Calculated properties

DFT-PBEsol gives Zn2CsBO3Cl2 in R32, #155 a cell volume per atom of 22.7 Å³ per atom.

WC predicts that RhAg2RbF6 in R-3, #148 (+0.8% isotropic strain within the (11-20) plane) has a cell volume per atom of 16.6 Å³ per atom.

SevenNet-0 (machine-learned potential) gives CaNi2P4 in I4/mmm a cell volume per atom of 16.8 Å³ per atom.

DFT (LDA) predicts that PbMgPAs in I2_12_12_1, #24 has a cell volume per atom of 26.9 Å³ per atom.